We ran SevenNet-0 (machine-learned potential) on La2AuHgSi2 (P-6m2) and found that its minimum optical phonon frequency ω_min at the Γ point (imaginary modes negative) is 42.91 cm-1.

We ran SevenNet-0 (machine-learned potential) on NbMoIr2Co4 (Amm2, no. 38) and found that its minimum optical phonon frequency ω_min at the Γ point (imaginary modes negative) is 53.56 cm-1.

We ran hybrid DFT (HSE06) on Cd6SnSiNF (F-43m, no. 216) and found that its minimum optical phonon frequency ω_min at the Γ point (imaginary modes negative) is -82.56 cm-1.

We ran DFT (PBEsol) on TaWO5 (C2/c, no. 15) and found that its minimum optical phonon frequency ω_min at the Γ point (imaginary modes negative) is 39.66 cm-1.

We ran MACE-MPA-0 (machine-learned potential) on W2CoPtSi2 (R-3m) (remark: doubtful: it relaxed to a cell whose proportions differ from the given one's by over 8%) and found that its minimum optical phonon frequency ω_min at the Γ point (imaginary modes negative) is -36.56 cm-1.

When Cu2Ag (P63/mmc) is calculated with PET-OMAD-S (machine-learned potential), the minimum optical phonon frequency ω_min at the Γ point (imaginary modes negative) is -88.11 cm-1.

When BeHgCuSe3 (Imm2, no. 44) is calculated with PET-OMat-S (machine-learned potential), the minimum optical phonon frequency ω_min at the Γ point (imaginary modes negative) is 35.89 cm-1.

We ran HSE12s on Sr2Pd4ZnPb3 (P-4m2, no. 115) and found that its minimum optical phonon frequency ω_min at the Γ point (imaginary modes negative) is -28.31 cm-1.

When Sc5HfN6 (C2/m, no. 12) is calculated with PET-OMAD-S (machine-learned potential), the minimum optical phonon frequency ω_min at the Γ point (imaginary modes negative) is 174.5 cm-1.

When Sn2Hg6Se6TeS (Imm2, no. 44) is calculated with PET-OMat-S (machine-learned potential), the minimum optical phonon frequency ω_min at the Γ point (imaginary modes negative) is -57.97 cm-1.

When TaMo3Ir2Co2 (Fmm2) is calculated with PET-OMat-S (machine-learned potential), the minimum optical phonon frequency ω_min at the Γ point (imaginary modes negative) is 93.84 cm-1.

We ran hybrid DFT (HSE06) on Pd2Sn3 (P63/mmc, no. 194) and found that its minimum optical phonon frequency ω_min at the Γ point (imaginary modes negative) is 42.52 cm-1.

When Sn2GeSSe5 (P3m1, no. 156) is calculated with rVV10, the minimum optical phonon frequency ω_min at the Γ point (imaginary modes negative) is 19.08 cm-1.

We ran DFT (PBEsol) on CuSnCl3 (Pm, no. 6) and found that its minimum optical phonon frequency ω_min at the Γ point (imaginary modes negative) is 30.18 cm-1.

When In5AgCu (I4mm, no. 107) is calculated with DFT (r2SCAN), the minimum optical phonon frequency ω_min at the Γ point (imaginary modes negative) is -32.51 cm-1.

When HfSn3O8 (Cmmm) (-2.25% biaxial strain in the (100) plane) is calculated with DFT (PBEsol), the minimum optical phonon frequency ω_min at the Γ point (imaginary modes negative) is 67.77 cm-1, the mean high-frequency relative permittivity is 4.378 and the long-wavelength refractive index n∞ averaged over polarisation directions is 2.092.